DFT results

We ran PBE on YSc3Al2N6 (space group #8) (-1.5% axial strain in the [001] direction) and found that its cell volume per atom is 11 Å^3/atom.